DFT results

With DD-PBE0 on HSE06 geometries, we obtain for Ga on Al's site next to a vacancy of Al in alpha-Al2O3 (R-3c) (charge -2, spin 1/2, about C1 symmetry, nucleus: Al with 6 O at 1.86 to 1.94 Å, 1.89 Å from the atom with the most spin) a ²⁷Al quadrupolar coupling constant of -3.65 MHz and a ∫(ρ↑ − ρ↓) dV over the atom's Voronoi cell of -0.005 electrons. Calculations on Ca on Al's site next to Ca on Al's site in wurtzite AlN (P63mc) (charge -1, spin 1/2, about Cs symmetry, nucleus: Al with 4 N at 1.84 to 1.91 Å, 2.99 Å from the atom with the most spin) with r²SCAN on HSE06 geometries yield a ²⁷Al quadrupolar coupling constant of -3.91 MHz and a ∫(ρ↑ − ρ↓) dV over the atom's Voronoi cell of -0.002 electrons.